Calculations on a germanium-for-antimony substitution (Ge(Sb)) in PdNiSb in F-43m, cubic (1 in 8) with r²SCAN yield a cell parameter a of 5.868 Å, an average bond length at the dopant site (4 nearest neighbors) of 2.459 Å and a relative change in volume per atom of -1.453 %. With TPSS, we obtain for Mg₂ZnCoF₈ in P-1, triclinic a largest local magnetic moment (spin contribution) of 2.708 μ_B. Calculations on In substituting for Zn (8-fold site) in Ca3Zn4 in C2/m (1 in 20) with HSE yield a density of states within about 0.4 eV of the Fermi energy of 0.546 states/eV per atom. Calculations on an antimony-for-platinum substitution (Sb(Pt)) (next to 5 Se and 1 Te) in Pt₂Se₃Te in C2/m, monoclinic (1 in 12) with r²SCAN+rVV10 yield an energy of substitution of 0.95 eV. With GGA-PBEsol, we obtain for a neutral Ta vacancy in TiTaCo2 in P4/mmm (32-atom cell, from the pure elements) a defect formation enthalpy ΔHf of 3.04 eV. Calculations on an antimony-for-bismuth substitution (Sb(Bi)) in Ti₄SnBiN₂ in P-6m2, hexagonal (1 in 4) with HSE yield an energy of substitution of -0.70 eV. With PET-OMat-S+D3(BJ) (machine-learned potential), we obtain for a neutral zinc antisite on the magnesium site (Zn(Mg)) (site 1 of 2) in Mg₄CdZnO₆ in C2/m, monoclinic (24-atom cell, from the pure elements) a defect formation enthalpy ΔHf of 2.97 eV. With HSE, we obtain for Pb₂Sb₂O₄ICl in Amm2, orthorhombic a compression modulus of 34 GPa. Calculations on HgAsP(11-20) in R3m, rhombohedral (10.2 Å film) with HSE yield a calculated band gap Eg of 0.28 eV. With r²SCAN, we obtain for the (110) surface of Y5CuGa4 in P4/mmm (9.8 Å film) a mean nearest-neighbor separation of 2.973 Å, a distance between the top and bottom atomic planes of the slab of 7.848 Å and a shortest nearest-neighbor distance of 2.775 Å. Calculations on the (11-20) surface of TiTaNb2C3 in R3m (4.7 Å film) with HSE yield a density of states within about 0.2 eV of the Fermi energy of 0.448 states/eV per atom. With GGA-PBEsol, we obtain for a neutral tin vacancy (V(Sn)) (site 2 of 2) in La₈Sn₅Te in I-4, tetragonal (28-atom cell) a density of states within about 0.4 eV of the Fermi energy of 0.956 states/eV per atom. With LDA, we obtain for Mg₂ZnN₂(110) in I4/mmm, tetragonal (13.3 Å film) an ionisation energy of 4.46 eV. Calculations on a neutral gold vacancy (V(Au)) (site 2 of 5) in BaCaAu₁₀ in Pmmm, orthorhombic (24-atom cell) with mBEEF yield a density of states within about 0.4 eV of the Fermi energy of 0.334 states/eV per atom. With r²SCAN+SOC, we obtain for LuCu₂Si₂(100) in I4/mmm, tetragonal (7.7 Å film) a calculated band gap Eg of 0.00 eV. In the lab, bulk LuCu2Si2 (I4/mmm) shows a band gap of 0 eV (a metal, no gap). With SOGGA, we obtain for a neutral oxygen vacancy (Vac(O)) (site 1 of 10) in TaNbV₂O₁₀ in P1, triclinic (28-atom cell, from the pure elements) (remark: doubtful: it includes the strain energy of another functional's geometry) a defect formation enthalpy ΔHf of 2.06 eV. Calculations on Tl₅Br₄I in C2/m, monoclinic with HSE yield a shortest nearest-neighbor distance of 3.357 Å. Calculations on LaAlGe₂ in Cmcm, orthorhombic with GGA-PBEsol yield a volume of 21.9 Å^3/atom. With r²SCAN+SOC, we obtain for Zr₄AlAs(101) in P4/mcc, tetragonal (6.3 Å film) a calculated band gap Eg of 0.00 eV. Calculations on an atomically thin sheet of Al₂B₄N₅P in R3, rhombohedral (2 layers) with rev-vdW-DF2 yield an energy of cleavage of 0.50 J m⁻². Calculations on Ta₃Mo₃CN₅ in P2, monoclinic with HSE yield a formation energy of -0.76 eV per atom. With HSE, we obtain for a neutral Os-on-Y antisite in YOs3B2 in P6/mmm (36-atom cell) a density of states within about 0.4 eV of the Fermi energy of 0.419 states/eV per atom. Calculations on a neutral platinum vacancy (V(Pt)) (site 2 of 3) in Pt₅PdGe₂Si in Cm, monoclinic (27-atom cell, from the pure elements) with r²SCAN yield a defect formation enthalpy ΔHf of 0.82 eV. With MACE-MPA-0 (machine-learned potential), we obtain for a neutral silicon vacancy (V(Si)) in Ni₅Si₃ in P6₃/mcm, hexagonal (32-atom cell, Ni-rich) a defect formation enthalpy ΔHf of 0.03 eV.